First-principles data

formula, case, theory, remark, segregation energy from an interstitial site in bulk Cu (negative if bound) [eV]
Cu (fcc) sigma-7 (321)[1̄11] symmetric tilt grain boundary with O solute, "on the Cu site under the strongest compression, 1 solute/0.96 nm²", r²SCAN, this method missed its lab check, -0.79